Calculated properties

1. Na4IrO4 (space group C2/m): PBEsol largest single-site spin moment (m_max) 1.288 μB
2. ordered Sb1.5As2.5Ga (space group R3m): PBEsol volumetric mass density 5.108 g/cc, average distance from each atom to its closest neighbor 2.556 Å, a-axis lattice constant 3.945 Å, length of lattice vector c 63.63 Å, avg. NN distance at the Sb site (4 neighbors) 2.875 Å
3. RbAlTe2 (space group I4/mcm): HSE06 calculated VBM–CBM gap 2.61 eV
4. Ir2AsPO8 (space group Imm2): r²SCAN+rVV10 largest single-site spin moment (m_max) 0.000 μB
5. Nb2PdPt5 (space group C222): r2SCAN DOS near E_F (about ±0.4 eV) 0.504 states/eV per atom, ω_max(Γ) of the simulation cell 195.4 cm⁻¹, mixing enthalpy with respect to I4/mmm NbPd3 and I4/mmm NbPt3 -10.23 meV/atom
6. InB3Sb2As2 (space group Amm2): PBEsol (remark: without LO-TO splitting) highest phonon wavenumber at q = 0 (without LO–TO splitting) 593 cm⁻¹
7. MgScAuPt (space group P4mm): PET-MAD-S 1.6 (machine-learned potential) volume 17.8 Å³/atom
8. rutile MoO2: r2SCAN DOS near E_F (about ±0.2 eV) 0.207 states/eV per atom, spin polarization ratio near the Fermi energy 100 %, largest single-site spin moment (m_max) 1.365 μB
9. CsLaSSe (space group R3m): PET-OMat-S (machine-learned potential) heat of formation -1.85 eV/atom
10. Cd4Pb2SSe5 (space group P3m1): PBEsol calculated VBM–CBM gap 0.71 eV
11. In2GaAlAs3P (space group Cm), +2% biaxial strain in the (001) plane: MACE-MPA-0+D3(BJ) (machine-learned potential) lowest zone-centre optic mode frequency (negative when imaginary) 54.69 cm⁻¹
12. CoNiCu (space group I4mm): EAM (force field) C44 104.3 GPa, VRH Poisson's ratio 0.304, polycrystalline longitudinal sound velocity 5.316 km/s, v_t (polycrystal) 2.821 km/s, Debye temperature derived from elastic moduli 418.6 K
13. B19 WIr (space group Pmma), -0.8% biaxial strain in the (001) plane: PET-OMat-S (machine-learned potential) E_strain 3.927 meV/atom, average in-plane stress (tensile positive) -5.308 GPa
14. YRhCuSi2 (space group I-4m2): HSE06 C33 233.4 GPa, C44 82.21 GPa, VRH Poisson's ratio 0.299, polycrystalline longitudinal sound velocity 5.945 km/s, v_t (polycrystal) 3.184 km/s, Debye temperature derived from elastic moduli 420.1 K
15. VTa2N3 (space group R32): PBEsol lowest zone-centre optic mode frequency (negative when imaginary) 229.7 cm⁻¹
16. NaO2Cl (space group C2/c): PBEsol heat of formation -0.71 eV/atom; vs lab value: formation enthalpy = -0.7876 eV/atom (298 K)